## initially bare Al(111), after adsorbing 14.5 O per nm², 0.83 nm² cell
r2SCAN+rVV10 results
remark: from a provisional projection
mean ICOHP of the intact back bonds to Al before the modification (surface Al bonded to 3 O of the added atoms): -1.97 eV
mean ICOHP of the intact back bonds to Al after the modification (surface Al bonded to 3 O of the added atoms): -1.13 eV